Simulation summary

| Crystal | Symmetry | System | Functional | Surface formation energy [J m⁻²] |
|---|---|---|---|---|
| (11$\bar{2}$0) AuCu$_{5}$Sn$_{6}$ surface | R$\bar{3}$, rhombohedral | thickness t = 10.8 Å | MACE-MPA-0 (machine-learned potential) | 0.60 |
| (100) NiRh$_{2}$Ta surface | I4/mmm, tetragonal | thickness t = 3.9 Å | MACE-MPA-0 (machine-learned potential) | 2.25 |